Crystal & Symmetry & System & Method & Remark & Result \\
\hline
Rb$_{4}$PbBr$_{6}$ (rubidium lead bromide) & R-3c, No. 167 & indium-on-lead substitution, 1-in-4 replacement & DFT-r2SCAN & - & net spin magnetic moment per cell 1 μB; largest local magnetic moment (spin contribution) 0.390 μB \\
InSeO3F & P21/m & H-on-O substitution (2-fold site), sublattice concentration 1/12 & r2SCAN+D3(BJ)-ATM & - & net spin magnetic moment per cell 1 μB; largest local magnetic moment (spin contribution) 0.196 μB \\
BaCuBiTe3 & P-1 & Ti substituting for Bi, 1 in 6 & BEEF-vdW & - & net spin magnetic moment per cell 1.001 μB; largest local magnetic moment (spin contribution) 0.918 μB \\
B1 CaO & - & bromine-on-oxygen substitution, 1-in-16 replacement & DFT (LDA) & doubtful & net spin magnetic moment per cell 0.000 μB; largest local magnetic moment (spin contribution) 0.000 μB \\
ZnSiO$_{3}$ & Ibam, No. 72 & arsenic-on-zinc substitution, 1-in-8 replacement & DFT-r2SCAN & - & net spin magnetic moment per cell 1 μB; largest local magnetic moment (spin contribution) 0.397 μB \\
SrAgP (strontium silver phosphide) & P6$_{3}$/mmc, No. 194 & germanium-on-phosphorus substitution, 1-in-8 replacement & DFT-HSE06 & doubtful: a missing or small moment may come from starting with too little spin, or none & net spin magnetic moment per cell 0.000 μB; largest local magnetic moment (spin contribution) 0.000 μB \\
TlTaF6 & R-3 & Cd substituting for Tl, 1 in 4 & AM05 & doubtful: a missing or small moment may come from starting with too little spin, or none & net spin magnetic moment per cell 0.000 μB; largest local magnetic moment (spin contribution) 0.000 μB \\
Mg$_{2}$TeCl$_{2}$ & R-3m, No. 166 & antimony-on-tellurium substitution, 1-in-7 replacement & rVV10 & doubtful: the moment doesn't fit the electron count, so bands are partly filled on this k-mesh & net spin magnetic moment per cell 0.556 μB; largest local magnetic moment (spin contribution) 0.123 μB \\
PdFeCl$_{4}$ (palladium iron chloride) & I-4, No. 82 & chromium-on-iron substitution, 1-in-4 replacement & PBEsol+SOC & doubtful: the moment doesn't fit the electron count, so bands are partly filled on this k-mesh & net spin magnetic moment per cell 14.46 μB; largest local magnetic moment (spin contribution) 3.487 μB; maximum absolute local orbital moment 0.092 μB \\
B1 MgO & - & cobalt-on-magnesium substitution, 1-in-27 replacement & DFT-r2SCAN & - & net spin magnetic moment per cell 3 μB; largest local magnetic moment (spin contribution) 2.608 μB \\
MgIn$_{2}$SnO$_{6}$ (magnesium indium tin oxide) & R3, No. 146 & neutral magnesium antisite on the indium site (site 2 of 2), supercell of 40 atoms & DFT-r2SCAN & - & net spin magnetic moment per cell 1 μB; largest local magnetic moment (spin contribution) 0.079 μB \\
andalusite (Al$_{2}$SiO$_{5}$) & - & nickel-on-aluminum substitution (6-fold site), 1-in-8 replacement & AM05 & - & net spin magnetic moment per cell 1 μB; largest local magnetic moment (spin contribution) 0.754 μB \\